Simulation summary

When MgB₁₂C₂ (C2/c) is calculated with r2SCAN meta-GGA, the shear modulus is 205 GPa, the Young's modulus is 477 GPa, the Poisson ratio is 0.16, the density is 2.67 g/cm³, the hydrostatic bulk modulus is 236 GPa and the universal anisotropy index is 0.31.
We ran r2SCAN meta-GGA on Ag2TiSiO5 (P4/nmm) and found that its shear modulus is 24.2 GPa, its Young's modulus is 68.2 GPa, its Poisson ratio is 0.41, its density is 5.39 g/cm³, its hydrostatic bulk modulus is 124 GPa and its universal anisotropy index is 4.8.
We ran r2SCAN meta-GGA on Ta₄V₂C₃As₃ (C2/c) and found that its shear modulus is 127 GPa, its Young's modulus is 318 GPa, its Poisson ratio is 0.25, its density is 11.2 g/cm³, its hydrostatic bulk modulus is 211 GPa and its universal anisotropy index is 0.37.
We ran r2SCAN meta-GGA on L12 UIr₃ and found that its shear modulus is 134 GPa, its Young's modulus is 347 GPa, its Poisson ratio is 0.29, its density is 20.7 g/cm³, its hydrostatic bulk modulus is 274 GPa and its universal anisotropy index is 0.02.
When NdCoSi₃ (I4mm) is calculated with r2SCAN meta-GGA, the shear modulus is 76.6 GPa, the Young's modulus is 191 GPa, the Poisson ratio is 0.25, the density is 5.88 g/cm³, the hydrostatic bulk modulus is 126 GPa and the universal anisotropy index is 0.01.
We ran r2SCAN meta-GGA on ScGaAl (Pnma) and found that its shear modulus is 57.3 GPa, its Young's modulus is 142 GPa, its Poisson ratio is 0.24, its density is 4.36 g/cm³, its hydrostatic bulk modulus is 91.5 GPa and its universal anisotropy index is 0.29.
When CsRb2PdF5 (P4/mbm) is calculated with r2SCAN meta-GGA, the shear modulus is 13.6 GPa, the Young's modulus is 35.3 GPa, the Poisson ratio is 0.29, the density is 4.60 g/cm³, the hydrostatic bulk modulus is 28.4 GPa and the universal anisotropy index is 0.07.
When Hf₂V₃Ni (R3̄m) is calculated with r2SCAN meta-GGA, the shear modulus is 69.4 GPa, the Young's modulus is 183 GPa, the Poisson ratio is 0.32, the density is 10.1 g/cm³, the hydrostatic bulk modulus is 167 GPa and the universal anisotropy index is 0.11.
When CaNiRuSi2 (I-4m2) is calculated with r2SCAN meta-GGA, the shear modulus is 82.4 GPa, the Young's modulus is 202 GPa, the Poisson ratio is 0.23, the density is 5.35 g/cm³, the hydrostatic bulk modulus is 122 GPa and the universal anisotropy index is 0.22.
When MoNi2 (Cmcm) is calculated with r2SCAN meta-GGA, the shear modulus is 90.6 GPa, the Young's modulus is 243 GPa, the Poisson ratio is 0.34, the density is 9.83 g/cm³, the hydrostatic bulk modulus is 258 GPa and the universal anisotropy index is 0.78.
When SrCu4P2 (R-3m) is calculated with r2SCAN meta-GGA, the shear modulus is 30.6 GPa, the Young's modulus is 83.0 GPa, the Poisson ratio is 0.36, the density is 6.13 g/cm³, the hydrostatic bulk modulus is 96.3 GPa and the universal anisotropy index is 8.3.
When B₃N₃H₃F₃ (R3̄c) is calculated with r²SCAN+rVV10, the shear modulus is 7.6 GPa, the Young's modulus is 20.0 GPa, the Poisson ratio is 0.31, the density is 1.87 g/cm³, the hydrostatic bulk modulus is 16.2 GPa and the universal anisotropy index is 1.4.
When Mg4Pt2Ag (R-3m) is calculated with r2SCAN meta-GGA, the shear modulus is 35.0 GPa, the Young's modulus is 92.7 GPa, the Poisson ratio is 0.33, the density is 7.85 g/cm³, the hydrostatic bulk modulus is 88.1 GPa and the universal anisotropy index is 0.03.
We ran r²SCAN+rVV10 on AuSb5 (C2/m) and found that its shear modulus is 26.9 GPa, its Young's modulus is 71.2 GPa, its Poisson ratio is 0.32, its density is 8.34 g/cm³, its hydrostatic bulk modulus is 66.5 GPa and its universal anisotropy index is 1.4.
We ran r2SCAN meta-GGA on Mg₂Co₃As (R3̄m) and found that its shear modulus is 73.8 GPa, its Young's modulus is 184 GPa, its Poisson ratio is 0.24, its density is 6.11 g/cm³, its hydrostatic bulk modulus is 119 GPa and its universal anisotropy index is 0.32.
When RuMo₂Se₄ (P1̄) is calculated with r2SCAN meta-GGA, the shear modulus is 31.2 GPa, the Young's modulus is 76.9 GPa, the Poisson ratio is 0.23, the density is 6.64 g/cm³, the hydrostatic bulk modulus is 47.3 GPa and the universal anisotropy index is 2.0.
When TaNb2Ru5 (Pbam) is calculated with r2SCAN meta-GGA, the shear modulus is 112 GPa, the Young's modulus is 293 GPa, the Poisson ratio is 0.32, the density is 11.9 g/cm³, the hydrostatic bulk modulus is 264 GPa and the universal anisotropy index is 0.15.
When Ta₂NiSe₇ (C2/m) is calculated with r²SCAN+rVV10, the shear modulus is 23.8 GPa, the Young's modulus is 59.3 GPa, the Poisson ratio is 0.25, the density is 7.48 g/cm³, the hydrostatic bulk modulus is 32.5 GPa and the universal anisotropy index is 3.5.
We ran r²SCAN+rVV10 on orthorhombic BaBr2 (Pnma) and found that its shear modulus is 12.3 GPa, its Young's modulus is 32.6 GPa, its Poisson ratio is 0.32, its density is 4.90 g/cm³, its hydrostatic bulk modulus is 30.6 GPa and its universal anisotropy index is 0.42. In the lab, it shows a density of 4.781 g/cm³ (C23) and a bulk modulus of 38.6 GPa.
We ran r2SCAN meta-GGA on MgHgS₂ (P3m1) and found that its shear modulus is 17.1 GPa, its Young's modulus is 46.9 GPa, its Poisson ratio is 0.37, its density is 4.93 g/cm³, its hydrostatic bulk modulus is 58.6 GPa and its universal anisotropy index is 0.21.
We ran r²SCAN+U on Sr₃Fe₂RhO₉ (P4/mmm) and found that its shear modulus is 95.1 GPa, its Young's modulus is 239 GPa, its Poisson ratio is 0.26, its density is 5.86 g/cm³, its hydrostatic bulk modulus is 163 GPa and its universal anisotropy index is 0.02.
We ran r2SCAN meta-GGA on LaY₄Mg (P4/mmm) and found that its shear modulus is 26.2 GPa, its Young's modulus is 63.9 GPa, its Poisson ratio is 0.22, its density is 4.43 g/cm³, its hydrostatic bulk modulus is 38.2 GPa and its universal anisotropy index is 1.2.
We ran r2SCAN meta-GGA on KBiF₆ (P4₂/mcm) and found that its shear modulus is 2.7 GPa, its Young's modulus is 7.7 GPa, its Poisson ratio is 0.44, its density is 4.28 g/cm³, its hydrostatic bulk modulus is 20.5 GPa and its universal anisotropy index is 13.
When C₈H₁₈Si₂ (P2₁/c) is calculated with r²SCAN+rVV10, the shear modulus is 4.4 GPa, the Young's modulus is 11.2 GPa, the Poisson ratio is 0.28, the density is 1.02 g/cm³, the hydrostatic bulk modulus is 8.5 GPa and the universal anisotropy index is 0.61.